DFT results

HSE run on rhombohedral SrZnCr2O8 [R-3, rhombohedral] finished: computed smallest direct gap = 4.09 eV, computed Eg (with SOC) = 4.05 eV
HSE run on rhombohedral Rb3Tl3PuBr8 [R-3m, rhombohedral] finished: computed smallest direct gap = 1.10 eV
HSE run on monoclinic Mn7V5O16 [P2_1/c, monoclinic] finished: computed smallest direct gap = 1.76 eV
HSE run on monoclinic Na2DyHoTe4 [P2/m, monoclinic] (remark: 4f levels left out) finished: computed smallest direct gap = 1.78 eV, computed Eg (with SOC) = 1.47 eV, computed min. direct gap (incl. SOC) = 1.47 eV